Simulation summary

| crystal | system | theory | remark | ¹⁷O quadrupolar coupling constant C_Q [MHz] |
|---|---|---|---|---|
| a-InGaZnO4 (cooling rate 270 K/ps) | O atom (bonded to 1 In, 1 Ga and 1 Zn at 1.80 to 2.18 Å), defect-free, quenched sample 2 | LAK on r2SCAN geometries | such values missed their lab check; a learned potential made the glass | 4.34 |